Be3HgZn3Se7 (space group R3m, #160) | GGA-PBEsol | enthalpy of formation: -0.59 eV atom⁻¹
Ti3Ag2 (space group I4/mmm, #139) | GGA-PBEsol | DOS near EF (about ±0.2 eV): 1.058 states/eV per atom | shear modulus (VRH average): 44.43 GPa | Young's modulus E in the Hill approximation: 119.4 GPa | elastic stiffness constant C11: 155.5 GPa | elastic stiffness constant C12: 109.9 GPa | elastic stiffness constant C13: 117.1 GPa